compound, space group, system, functional, remark, density of states within about 0.2 eV of the Fermi energy [states/eV per atom]
niobium disulphide (NbS2), No. 141, "(001) facet, thickness t = 4.8 Å", RPBE, doubtful, 0.412